DFT results

Crystal & Space group & System & Method & Result \\
\hline
(0001) CaSn2Bi2 surface & R-3m, rhombohedral & 8.9 Å film & hybrid DFT (HSE06) & calculated VBM–CBM gap 0.48 eV \\
HfCuAl5 & P4/mmm, tetragonal & neutral boron at an interstitial site, 28-atom cell & rev-vdW-DF2 & DOS within ~0.4 eV of EF 0.400 states/eV per atom \\